DFT results

TcLi47O23N (Pm)
functional: DFT (r2SCAN)
remark: the magnetic order is undecided
largest atomic moment: 0.29 μB
magnetisation: 0.02 T